DFT results

The band of the symmetric C-H stretch of CH2 bonded to two C (2 modes per cell) at the reacting site after the step O-H* + SiMe3(NC4H8) → O-SiMe2(NC4H8)* + CH4 on amorphous SiO2 with 4.1 OH per nm² (1.5 nm² cell) was studied in rev-vdW-DF2 (remark: not checked against measurements; one small patch, and a learned potential made the glass; the product may have lower forms), where its IR band intensity per simulation cell (electric field along the surface normal) equals 3.3 km/mol.